Formula, Space group, Method, Calculated E_g (direct) [eV]
Mg1 O4 Sn3, C2/m, rVV10, 1.380